First-principles data

[RPBE] GaAl2SbAs2(100) in I-4m2, No. 119, film thickness 8.4 Å (remark: doubtful: it includes the strain energy of another functional's geometry): surface energy σ = 0.5 J m-2
[rigid-ion Morse (force field)] theta-Al2O3(100) in C2/m, No. 12, film thickness 17.3 Å: surface energy σ = 1.7 J m-2; vs measured: Al2O3 (phase not stated): mean surface energy 0.905 J/m² (polycrystal)
[DFT-PBEsol] WN in P63/mmc, (10-10) surface, 9.8 Å film: surface energy σ = 2.3 J m-2
[PET-MAD-S 1.6 (machine-learned potential)] MgZr2TiBi2(100) in Immm, No. 71, film thickness 8.3 Å: surface energy σ = 1.1 J m-2
[PET-MAD-S 1.6 (machine-learned potential)] alpha-ZnP2(001) in P43212, No. 96, film thickness 13.8 Å: surface energy σ = 0.6 J m-2
[PET-OMat-S (machine-learned potential)] CrSi2-type TaGe2(0001), film thickness 9.0 Å: surface energy σ = 1.5 J m-2
[DFT-PBE] FeCoNi(001) in P2/m, No. 10, film thickness 12.3 Å: surface energy σ = 2.0 J m-2
[DFT-PBEsol] Al2CS(11-20) in R3m, No. 160, film thickness 8.6 Å (remark: doubtful: it includes the strain energy of another functional's geometry): surface energy σ = 1.3 J m-2
[DFT-PBE] ordered InP0.2As0.8(100) in I-4m2, No. 119, film thickness 6.5 Å: surface energy σ = 0.5 J m-2
[DFT-PBEsol] wurtzite GaP(11-20) in P63mc, No. 186, film thickness 7.8 Å (remark: doubtful: it includes the strain energy of another functional's geometry): surface energy σ = 0.8 J m-2; vs measured: GaP (F-43m): surface energy 0.94 J/m² ((110) face, fracture energy, fracture experiments)
[r²SCAN+D4] KAgTe(100) in P4/nmm, No. 129, film thickness 11.8 Å (remark: doubtful: it includes the strain energy of another functional's geometry): surface energy σ = 0.4 J m-2
[DFT-PBE] MoIrCuAl6(100) in I4mm, No. 107, film thickness 6.0 Å (remark: doubtful: it includes the strain energy of another functional's geometry): surface energy σ = 1.4 J m-2
[MACE-MPA-0 (machine-learned potential)] FeCo3 in C2/c, (001) surface, 6.1 Å film: surface energy σ = 2.1 J m-2
[DFT-r2SCAN] IrNiCuAl3(110) in P4mm, No. 99, film thickness 6.3 Å (remark: doubtful: it includes the strain energy of another functional's geometry): surface energy σ = 1.7 J m-2
[DFT-PBE] A7 Sb(11-20), film thickness 8.8 Å: surface energy σ = 0.3 J m-2
[DFT-PBEsol] HfNi3(0001) in P63/mmc, No. 194, film thickness 12.9 Å (remark: doubtful: it includes the strain energy of another functional's geometry): surface energy σ = 2.3 J m-2